{"formula": "β-Si3N4(0001) with 6.0 NH2 and 6.0 NH per nm²", "case": "etch step (*N)ZrF3 + HF(g) → *NH + ZrF4(g) (HF breaking the last Zr-N back bond; once the site has reacted with 2 HF; Zr in place of the reacting Si atom; the site also has a dative bond to *NH2), 1.50 nm² cell", "xc": "transition-state theory on r²SCAN+rVV10", "remark": "this method missed its lab check on barriers; the products lie above the transition state", "log10 of the rate of crossing the barrier in s⁻¹ (from the gas at 1 Torr, per free site, 250 °C)": 0.8, "log10 of the rate of crossing the barrier in s⁻¹ (from the gas at 1 Torr, per free site, 600 °C)": 1.4}
{"formula": "chlorine-covered silicon (001)-2×1 surface with its in-plane lattice parameter changed by −1.5%", "case": "reaction H(g) + Cl* → HCl(g) (abstraction by a radical) at a surface Si atom, 2.29 nm² surface cell", "xc": "transition-state theory on HSE06-D3(BJ)//r²SCAN+rVV10", "remark": "r2SCAN+rVV10 missed its lab check on barriers", "log10 of the rate of crossing the barrier in s⁻¹ (from the gas at 1 Torr, per free site, 400 °C)": 3.3, "log10 of the rate of crossing the barrier in s⁻¹ (from the gas at 1 Torr, per free site, 600 °C)": 3.9, "log10 of the rate of crossing the barrier in s⁻¹ (from the gas at 1 Torr, per free site, 800 °C)": 4.3, "log10 of the rate of crossing the barrier in s⁻¹ (from the gas at 1 Torr, per free site, 1000 °C)": 4.6}
{"formula": "clean GaN(10-10) surface", "case": "reaction SiH4(g) → SiH3* + H* (dissociative adsorption; SiH3 goes to the N atom and H to the Ga atom) at two bonded surface atoms (bare Ga and bare N), 1.32 nm² surface cell", "xc": "transition-state theory on ωB97M-V//r²SCAN+rVV10", "remark": "r2SCAN+rVV10 missed its lab check on barriers", "log10 of the rate of crossing the barrier in s⁻¹ (from the gas at 1 Torr, per free site, 700 °C)": 3.6, "log10 of the rate of crossing the barrier in s⁻¹ (from the gas at 1 Torr, per free site, 900 °C)": 3.5, "log10 of the rate of crossing the barrier in s⁻¹ (from the gas at 1 Torr, per free site, 1100 °C)": 3.5, "log10 of the rate constant of crossing the barrier in s⁻¹ (from the adsorbed state, 700 °C)": 10.7, "log10 of the rate constant of crossing the barrier in s⁻¹ (from the adsorbed state, 900 °C)": 10.9, "log10 of the rate constant of crossing the barrier in s⁻¹ (from the adsorbed state, 1100 °C)": 11.0}
{"formula": "Si(110) surface with all other surface sites capped by H", "case": "reaction GeCl2(g) → GeCl2* (addition to dangling bonds; the Ge atom bridges the two sites) at two bonded surface atoms (bare Ge and bare Ge), 1.25 nm² surface cell", "xc": "transition-state theory on HSE06-D3(BJ)//r²SCAN+rVV10", "remark": "r2SCAN+rVV10 missed its lab check on barriers; a barrierless path may exist", "log10 of the rate of crossing the barrier in s⁻¹ (from the gas at 1 Torr, per free site, 1000 °C)": 4.1, "log10 of the rate constant of crossing the barrier in s⁻¹ (from the adsorbed state, 400 °C)": 10.9, "log10 of the rate constant of crossing the barrier in s⁻¹ (from the adsorbed state, 600 °C)": 11.2, "log10 of the rate constant of crossing the barrier in s⁻¹ (from the adsorbed state, 800 °C)": 11.5, "log10 of the rate constant of crossing the barrier in s⁻¹ (from the adsorbed state, 1000 °C)": 11.6}
{"formula": "hydrogen-terminated Ge(111) surface", "case": "reaction SiH4(g) + H* → SiH3* + H2(g) (exchange with a surface group; the molecule's Si atom gives one of its own H atoms to the leaving group, and takes the surface's) at a surface Ge atom, 1.25 nm² surface cell", "xc": "transition-state theory on ωB97M-V//r²SCAN+rVV10 with a CCSD(T) cluster correction", "remark": "not checked against measurements", "log10 of the rate of crossing the barrier in s⁻¹ (from the gas at 1 Torr, per free site, 300 °C)": -15.4, "log10 of the rate of crossing the barrier in s⁻¹ (from the gas at 1 Torr, per free site, 400 °C)": -12.3, "log10 of the rate of crossing the barrier in s⁻¹ (from the gas at 1 Torr, per free site, 500 °C)": -9.9}
{"formula": "OH-terminated amorphous SiO2 (4.1 OH/nm²)", "case": "reaction O-H* + SiH3(NSi2H6) → O-SiH2(NSi2H6)* + H2 (first ligand exchange), 1.45 nm² surface cell", "xc": "transition-state theory on rev-vdW-DF2//r²SCAN+rVV10", "remark": "r2SCAN+rVV10 missed its lab check on barriers; one patch of a glass that a learned potential made", "log10 of the rate of crossing the barrier in s⁻¹ (from the gas at 1 Torr, per free site, 100 °C)": -10.2, "log10 of the rate of crossing the barrier in s⁻¹ (from the gas at 1 Torr, per free site, 200 °C)": -8.2, "log10 of the rate of crossing the barrier in s⁻¹ (from the gas at 1 Torr, per free site, 300 °C)": -6.9, "log10 of the rate of crossing the barrier in s⁻¹ (from the gas at 1 Torr, per free site, 400 °C)": -6.0, "log10 of the rate constant of crossing the barrier in s⁻¹ (from the adsorbed state, 100 °C)": -5.9, "log10 of the rate constant of crossing the barrier in s⁻¹ (from the adsorbed state, 200 °C)": -2.2}
{"formula": "clean Si0.25Ge0.75(001) 2x1", "case": "reaction SiH2Cl2(g) → SiHCl2* + H* (dissociative adsorption) at the two atoms of one dimer (bare Si and bare Si), 2.51 nm² surface cell", "xc": "transition-state theory on RPBE//r²SCAN+rVV10", "remark": "r2SCAN+rVV10 missed its lab check on barriers; one random arrangement of the alloy", "log10 of the rate of crossing the barrier in s⁻¹ (from the gas at 1 Torr, per free site, 300 °C)": -2.8, "log10 of the rate of crossing the barrier in s⁻¹ (from the gas at 1 Torr, per free site, 400 °C)": -2.2, "log10 of the rate of crossing the barrier in s⁻¹ (from the gas at 1 Torr, per free site, 500 °C)": -1.7}
{"formula": "Cl-terminated Si(001)-(2×1) with one subsurface C atom directly below the reaction site", "case": "reaction SiH4(g) + Cl* → H* + SiH3Cl(g) (exchange with a surface group; the two bonds swap partners) at a surface Si atom, 2.36 nm² surface cell", "xc": "transition-state theory on ωB97M-V//r²SCAN+rVV10", "remark": "not checked against measurements", "log10 of the rate of crossing the barrier in s⁻¹ (from the gas at 1 Torr, per free site, 400 °C)": -8.5, "log10 of the rate of crossing the barrier in s⁻¹ (from the gas at 1 Torr, per free site, 600 °C)": -5.9, "log10 of the rate of crossing the barrier in s⁻¹ (from the gas at 1 Torr, per free site, 800 °C)": -4.3, "log10 of the rate of crossing the barrier in s⁻¹ (from the gas at 1 Torr, per free site, 1000 °C)": -3.1}